Calculated properties

- quartz (SiO2) (#154), point defect Au_Si, spin state with total moment 0 μB for defect charge -1 and 1 μB for defect charge -2: HISS (remark: a lower electronic state was found; such values missed their lab check) structural relaxation energy of the q = -1 state from the atomic positions of the q = -2 state 2.31 eV, structural relaxation energy of the q = -2 state from the atomic positions of the q = -1 state 2.37 eV
- w-AlN, point defect C_i, spin state with total moment 0 μB for defect charge +4 and 1 μB for defect charge +3: DFT-HSE06 (remark: one charge is never the lowest (negative U); the same atoms are lower as another defect; an unsure charge correction; such values missed their lab check) structural relaxation energy of the q = +4 state from the atomic positions of the q = +3 state 1.46 eV, dimensionless Huang–Rhys coupling constant S for the defect relaxing in charge state +4 from its charge +3 geometry 20, accepting-mode phonon energy ħΩ for charge state +4, along the +4/+3 configuration coordinate 69 meV, structural relaxation energy of the q = +3 state from the atomic positions of the q = +4 state 1.25 eV, dimensionless Huang–Rhys coupling constant S for the defect relaxing in charge state +3 from its charge +4 geometry 18, accepting-mode phonon energy ħΩ for charge state +3, along the +4/+3 configuration coordinate 64 meV
- Si-I, point defect H_i, spin state with total moment 0 μB for defect charge +1 and 1 μB for defect charge 0: HISS (remark: one charge is never the lowest (negative U); such values missed their lab check) structural relaxation energy of the q = +1 state from the atomic positions of the q = 0 state 0.06 eV, dimensionless Huang–Rhys coupling constant S for the defect relaxing in charge state +1 from its charge 0 geometry 1.6, accepting-mode phonon energy ħΩ for charge state +1, along the +1/0 configuration coordinate 36 meV, structural relaxation energy of the q = 0 state from the atomic positions of the q = +1 state 0.05 eV, dimensionless Huang–Rhys coupling constant S for the defect relaxing in charge state 0 from its charge +1 geometry 1.5, accepting-mode phonon energy ħΩ for charge state 0, along the +1/0 configuration coordinate 35 meV
- 4H-SiC, B_Si–V_Si, at two h-type Si lattice sites, spin moment 2 μB in the -1 charge state and 3 μB in the -2 charge state, the -1 state being metastable rather than the lowest-energy form: DFT-r2SCAN (remark: may be a broken-symmetry spin state; the spin is unsure; the pair isn't bound at some charges; such values missed their lab check) structural relaxation energy of the q = -1 state from the atomic positions of the q = -2 state 0.21 eV, dimensionless Huang–Rhys coupling constant S for the defect relaxing in charge state -1 from its charge -2 geometry 2.9, accepting-mode phonon energy ħΩ for charge state -1, along the -1/-2 configuration coordinate 56 meV, structural relaxation energy of the q = -2 state from the atomic positions of the q = -1 state 0.21 eV, dimensionless Huang–Rhys coupling constant S for the defect relaxing in charge state -2 from its charge -1 geometry 2.9, accepting-mode phonon energy ħΩ for charge state -2, along the -1/-2 configuration coordinate 56 meV